Q: What does PBEsol give for the (100) face of Ti3C (space group Immm, No. 71) (9.1-Å-thick slab)?
A: The surface energy σ is 2.75 J/m2.

Task: estimate the PBEsol result for Cu_{Ga} in GaTi2C MAX phase (space group P6_3/mmc, No. 194) (12.5% Cu substitution).
Answer: N(E) within ~0.4 eV of EF 0.479 states/eV per atom

Task: estimate the PBEsol result for Y3Pt2AuZn3 (space group P-62m).
Answer: volume 19.3 Å³/atom

Q: What does LDA give for RuPtNi2Al2 (space group P4mm)?
A: The N(E) within ~0.2 eV of EF is 0.887 states/eV per atom.

Q: What does r²SCAN give for the (010) face of WNb (space group Cmmm, No. 65) (11.3-Å-thick slab)?
A: The N(E) within ~0.2 eV of EF is 0.781 states/eV per atom.

Q: What does WC give for the (0001) face of tellurium-I (4.0-Å-thick slab)?
A: The calculated electronic band gap is 0.00 eV.
Experiment gives bulk Te (P3121) a band gap of 0.34 eV (298 K).

Q: What does PBEsol give for the (100) face of SnPd2La2 (space group P4/mbm, No. 127) (3.9-Å-thick slab)?
A: The surface energy σ is 1.23 J/m2.

Task: estimate the HSE06 result for the (010) face of ordered Cd0.6Zn0.4S0.6Te0.4 (space group Cm, No. 8) (6.3-Å-thick slab).
Answer: nearest-neighbor distance averaged over all atoms 2.446 angstrom, film thickness measured between the outermost atomic centers 4.955 angstrom and shortest interatomic distance d_min 2.265 angstrom